Simulation summary

lithium trifluoroberyllate (C2/c, monoclinic)
functional: r²SCAN
total (electronic + ionic) dielectric constant: 5.3